DFT results

crystal  symmetry  case  method  remark  result
TaZn2N3  Cmc2_1, #36  Zn vacancy  r²SCAN with HSE06 band edges  -  (-/2-) level relative to the valence band maximum 1.09 eV; (-/2-) level's depth below the conduction band minimum 2.40 eV
Ca2CuZn2P3  P63/mmc  C on P's site, site 4f at 1/3 2/3 0.07  r²SCAN with HSE06 band edges  -  (0/-) level relative to the valence band maximum 0.02 eV; (0/-) level's depth below the conduction band minimum 0.87 eV
AlInP2  P-4m2, #115  C dopant on a P site  hybrid DFT (HSE06)  -  (0/-) level relative to the valence band maximum 0.06 eV; (0/-) level's depth below the conduction band minimum 2.21 eV
MgCdSn2As4  I-4  In on Cd's site  r²SCAN+rVV10 with HSE06 band edges  further charges may be stable  (+/0) level relative to the valence band maximum 0.83 eV; (+/0) level's depth below the conduction band minimum 0.01 eV
half-Heusler RuTaSb  -  H interstitial  DD-RSH-CAM  -  (+/0) level relative to the valence band maximum 1.11 eV; (+/0) level's depth below the conduction band minimum 0.00 eV
La3Cu3Bi4  I-43d  interstitial Cu  DD-RSH-CAM  -  (+/0) level relative to the valence band maximum 0.30 eV; (+/0) level's depth below the conduction band minimum 0.00 eV
SnZn2Se4  I-4, #82  Sn vacancy  r²SCAN+rVV10 with HSE06 band edges  further charges may be stable  (2+/+) level relative to the valence band maximum 0.59 eV; (2+/+) level's depth below the conduction band minimum 1.18 eV; (+/0) level relative to the valence band maximum 1.03 eV; (+/0) level's depth below the conduction band minimum 0.74 eV; (0/-) level relative to the valence band maximum 1.23 eV; (0/-) level's depth below the conduction band minimum 0.54 eV
InSiTe3  C2/m, #12  Si vacancy  hybrid DFT (HSE06)  further charges may be stable  (2+/0) level relative to the valence band maximum 0.68 eV; (2+/0) level's depth below the conduction band minimum 0.42 eV; (0/2-) level relative to the valence band maximum 1.04 eV; (0/2-) level's depth below the conduction band minimum 0.06 eV
MgCd4S5  I-4  Li on Mg's site  r²SCAN+rVV10 with HSE06 band edges  -  (+/0) level relative to the valence band maximum 0.38 eV; (+/0) level's depth below the conduction band minimum 2.21 eV; (0/-) level relative to the valence band maximum 0.45 eV; (0/-) level's depth below the conduction band minimum 2.13 eV
α-dibismuth trimolybdenum dodecaoxide  -  N dopant on an O site, site 4e at 0.38 0.21 0.43  hybrid DFT (HSE06)  further charges may be stable  (3+/-) level relative to the valence band maximum 1.48 eV; (3+/-) level's depth below the conduction band minimum 2.21 eV
perovskite calcium tin oxide  -  Cl dopant on an O site, site 4c at 0.46 0.25 0.6  hybrid DFT (HSE06)  further charges may be stable  (+/0) level relative to the valence band maximum 4.16 eV; (+/0) level's depth below the conduction band minimum 0.02 eV
In2Ca3Si3O12  Ia-3d, #230  H interstitial  hybrid DFT (HSE06)  -  (+/-) level relative to the valence band maximum 4.06 eV; (+/-) level's depth below the conduction band minimum 1.61 eV
orpiment (arsenic(III) sulfide)  -  Se dopant on an As site, site 4e at 0.1 0.31 0.23  r²SCAN+rVV10 with HSE06 band edges  -  (+/0) level relative to the valence band maximum 1.20 eV; (+/0) level's depth below the conduction band minimum 1.52 eV; (0/-) level relative to the valence band maximum 1.46 eV; (0/-) level's depth below the conduction band minimum 1.26 eV
Si (silicon)  -  As-Pt pair (As(Si)–Pt(Si))  DFT (r2SCAN)  -  (+/0) level relative to the valence band maximum 0.39 eV; (0/-) level relative to the valence band maximum 0.81 eV
alpha-Al2O3  R-3c  Hf on Al's site  DFT (r2SCAN)  -  (+/0) level relative to the valence band maximum 5.95 eV; (0/-) level relative to the valence band maximum 6.73 eV
monoclinic hafnia  -  Mg-N pair (Mg(Hf)–N(O))  DFT (r2SCAN)  the host may rearrange around Mg_Hf–N_O(+5); Mg_Hf–N_O(+5) may not be converged; Mg_Hf–N_O(+3) has rearranged away from the named sites  (5+/3+) level relative to the valence band maximum -0.56 eV